[RPBE on r²SCAN geometries] zirconium [#194], Be impurity (remark: the same calculation in r2SCAN missed its lab check): equilibrium activation energy of diffusion as an interstitial, from its most stable site = 1.28 eV
[r²SCAN] titanium monosilicide [#62], Co impurity, chemical potentials bounded by the elemental phases or spontaneous vacancy formation, competing compounds not considered (remark: not checked against measurements): equilibrium activation energy of diffusion as an interstitial, from its most stable site (Ti-rich) = 3.88 eV, equilibrium activation energy of diffusion as an interstitial, from its most stable site (Si-rich) = 2.54 eV
[RPBE on r²SCAN geometries] zirconium carbide [#225], Sn impurity, chemical potentials bounded by the elemental phases or spontaneous vacancy formation, competing compounds not considered (remark: not checked against measurements): equilibrium activation energy of diffusion as an interstitial, from its most stable site (Zr-rich) = 7.21 eV, equilibrium activation energy of diffusion as an interstitial, from its most stable site (C-rich) = 8.09 eV
[PBEsol on r²SCAN geometries] titanium disilicide [#63], Au impurity, chemical potentials bounded by the elemental phases or spontaneous vacancy formation, competing compounds not considered (remark: not checked against measurements): equilibrium activation energy of diffusion as an interstitial, from its most stable site (Ti-rich) = 6.09 eV, equilibrium activation energy of diffusion as an interstitial, from its most stable site (Si-rich) = 5.08 eV
[r²SCAN] IrO2 [P42/mnm], dissolved Cr, rich limits set by the pure elements or spontaneous vacancies, ignoring other compounds (remark: not checked against measurements): equilibrium activation energy of diffusion as an interstitial, from its most stable site (Ir-rich) = 4.63 eV, equilibrium activation energy of diffusion as an interstitial, from its most stable site (O-rich) = 7.48 eV
[PBEsol on r²SCAN geometries] hafnium carbide [#225], Cr impurity, chemical potentials bounded by the elemental phases or spontaneous vacancy formation, competing compounds not considered (remark: not checked against measurements): equilibrium activation energy of diffusion as an interstitial, from its most stable site (Hf-rich) = 5.57 eV, equilibrium activation energy of diffusion as an interstitial, from its most stable site (C-rich) = 6.78 eV